Computed values

Q: What does r2SCAN give for the (100) surface of Sr2HfS4 in Pbam (10.9 Å film)?
A: The ionization energy is 5.30 eV.

Q: What does LDA give for the (001) surface of HfCrP in Pnma (film thickness 14.9 Å)?
A: The magnetic moment is 0.12 μB/atom.

Q: What does LDA give for Sr4FeCo3N8 in Cm (remark: doubtful: it includes the strain energy of another functional's geometry)?
A: The E_mix (ref. SrFeN2 and SrCoN2, both Cmce) is -8.483 meV atom⁻¹.

Task: estimate the SCAN result for tungsten dinitride in Fm-3m.
Answer: DOS near E_F (about ±0.4 eV) 0.593 states/eV per atom